At the r²SCAN shifted to the HSE06 gap level, LiAg5F8 (space group C2) shows a refractive index at 589 nm (along c) of 0.84, a refractive index at 589 nm (perpendicular to the bc plane) of 1.14 and a refractive index at 589 nm (along b) of 1.32. At the r²SCAN+rVV10 shifted to the HSE06 gap level, monoclinic RbCuAsCl6 (space group C2, no. 5) shows a refractive index at 589 nm (along b) of 1.95, a refractive index at 589 nm (at 5° from c) of 1.95 and a refractive index at 589 nm (nearly perpendicular to the bc plane) of 2.06. At the r²SCAN+rVV10 shifted to the HSE06 gap level, monoclinic Hg3HfS2Cl6 (space group P21/c, no. 14) shows a refractive index at 589 nm (nearly perpendicular to the bc plane) of 2.11, a refractive index at 589 nm (at 8° from c) of 2.23 and a refractive index at 589 nm (along b) of 2.25. At the r²SCAN shifted to the HSE06 gap level, orthorhombic EuZnH4 (space group Pnma, no. 62) shows a refractive index at 589 nm (along a) of 3.01, a refractive index at 589 nm (along b) of 3.07 and a refractive index at 589 nm (along c) of 2.86. According to r²SCAN shifted to the HSE06 gap, tetragonal AgGa5S8 (space group P-42m, no. 111) has a refractive index at 589 nm (across c) of 2.46 and a refractive index at 589 nm (along c) of 2.52. At the r²SCAN+U shifted to the HSE06 gap level, monoclinic Ga2V2O7 (space group C2/c, no. 15) shows a refractive index at 589 nm (at 37° from c) of 2.06, a refractive index at 589 nm (along b) of 2.13 and a refractive index at 589 nm (at 22° from a) of 3.12. According to r²SCAN+U shifted to the HSE06 gap, triclinic Li6V2O7 (space group P-1, no. 2) has a refractive index at 589 nm (at 43° from c) of 1.96, a refractive index at 589 nm (at 44° from a) of 2.02 and a refractive index at 589 nm (at 55° from c) of 2.18. At the r²SCAN+rVV10 shifted to the HSE06 gap level, orthorhombic Na2CdBr4 (space group Cmmm, no. 65) shows a refractive index at 589 nm (along a) of 1.82, a refractive index at 589 nm (along b) of 1.83 and a refractive index at 589 nm (along c) of 1.85. At the r²SCAN shifted to the HSE06 gap level, orthorhombic KBa4(BO3)3 (space group Ama2, no. 40) shows a refractive index at 589 nm (along a) of 1.75, a refractive index at 589 nm (along b) of 1.75 and a refractive index at 589 nm (along c) of 1.77. At the r²SCAN+rVV10 shifted to the HSE06 gap level, monoclinic Cs2TlInI4 (space group P2/m, no. 10) shows a refractive index at 589 nm (perpendicular to the ab plane) of 2.08, a refractive index at 589 nm (along a) of 2.11 and a refractive index at 589 nm (along b) of 2.11. At the r²SCAN+rVV10 shifted to the HSE06 gap level, tetragonal ordered Cs1.5K0.5Se (space group P-4m2, no. 115) shows a refractive index at 589 nm (across c) of 1.97 and a refractive index at 589 nm (along c) of 1.98. According to r²SCAN shifted to the HSE06 gap, monoclinic CdTcO4Cl (space group C2/m, no. 12) has a refractive index at 589 nm (along b) of 1.96, a refractive index at 589 nm (along a) of 1.98 and a refractive index at 589 nm (perpendicular to the ab plane) of 2.00. At the r²SCAN shifted to the HSE06 gap level, Cd4BeS5 (space group I-4) shows a refractive index at 589 nm (across c) of 2.43 and a refractive index at 589 nm (along c) of 2.44. According to r²SCAN+rVV10 shifted to the HSE06 gap, LuOCl (space group R-3m) has a refractive index at 589 nm (across c) of 1.92 and a refractive index at 589 nm (along c) of 1.90. At the r²SCAN+rVV10 shifted to the HSE06 gap level, monoclinic NaLiCeSe3 (space group P21/m, no. 11) shows a refractive index at 589 nm (at 18° from a) of 3.19, a refractive index at 589 nm (along b) of 3.37 and a refractive index at 589 nm (at 19° from c) of 3.93. According to r²SCAN+U+rVV10 shifted to the HSE06 gap, β-titanium tribromide (space group P63/mcm, no. 193) has a refractive index at 589 nm (across c) of 2.12 and a refractive index at 589 nm (along c) of 2.33.